Compound & Case & Method & Remark & Result \\
\hline
bare Ru(0001) slab & inhibitor layer of HCOOH (bound by HCOOH → CHO2* + ½ H2), in-plane cell area 1.57 nm² & r2SCAN+rVV10 & this method missed its lab check on layers' densities and losses & saturation coverage (until sites run out or further molecules gain over 1.2 eV less than the first) 7.6 molecules per nm² \\
amorphous Al2O3 with 7.2 OH per nm² & inhibitor layer of phenol (bound by phenol + OH* → C6H5O* + H2O), 1.11 nm² cell & ωB97M-V//r2SCAN+rVV10 & r2SCAN+rVV10 missed its lab check on layers' densities and losses; one patch of a glass that a learned potential made; the slab has a lower form & saturation coverage (until sites run out or further molecules gain over 0.7 eV less than the first) 3.6 molecules per nm² \\